First-principles data

When intermetallic Mo₁₅Co in Pm3̄m, no. 221 is calculated with GGA-PBEsol, the net magnetic moment is 0.09 μB per atom.
We ran r2SCAN+rVV10 on SnHf₃S₅Te₃ in P3m1, no. 156 and found that its density of states within about 0.4 eV of the Fermi level is 0.209 states/eV per atom.
We ran r2SCAN+rVV10 on TiTa₂Si₂C₅ in P3m1, no. 156 (pressurized to 20 GPa) and found that its density of states within about 0.2 eV of the Fermi level is 0.335 states/eV per atom.
We ran r2SCAN meta-GGA on monoclinic BiBaO₃ in C2/m, no. 12 (remark: doubtful) and found that its calculated band gap is 0.25 eV.
We ran PET-OMat-S (machine-learned potential) on intermetallic Ti₆Nb₃FeIr₂ in Cmmm, no. 65 and found that its volume is 16.0 Å³ per atom.
We ran r2SCAN meta-GGA on palmierite-type Nb₂Ba₃O₈ and found that its mean electron effective mass is 0.45 electron masses.
When barium aluminum titanium oxide (BaAl₂TiO₆) in R32, no. 155 is calculated with r2SCAN meta-GGA, the mean electron effective mass is 1.08 electron masses.
We ran PBEsol+DMFT on intermetallic VRe in Pm3̄m, no. 221 and found that its largest lasting moment of a d shell in the paramagnet is 0.071 μB, its largest instantaneous moment of a d shell is 1.753 μB and its mass enhancement of the quasiparticles is 1.085.
When ordered Al₀.₅Ga₀.₅ in Cmcm, no. 63 is calculated with SG4, the formation energy is 0.12 eV per atom.
When plutonium rhodium silicide (PuRh₂Si₂) in I4/mmm, no. 139 ((100) biaxial strain, ε = +2%) is calculated with HSE06 hybrid DFT (remark: not the ground state), the net magnetic moment is 1.08 μB per atom.
We ran EAM (force field) on NiCuAl in Imma and found that its volume is 13.8 Å³ per atom.
We ran GGA-PBEsol on intermetallic MnFe₃PtNi in Pmm2, no. 25 (pressurized to 5 GPa) (remark: doubtful) and found that its longest distance from Pt to its first shell of neighbours is 2.591 Å and its change in volume is -2.335 %.